DFT results

Compound  Space group  Theory  Result
La4BiSb2  I-42d  r²SCAN+rVV10  local magnetic moment on La 0.15 μB
Mn2ZnC  R-3m  r2SCAN  local magnetic moment on Mn 2.46 μB; local magnetic moment on Zn -0.09 μB; local magnetic moment on C -0.28 μB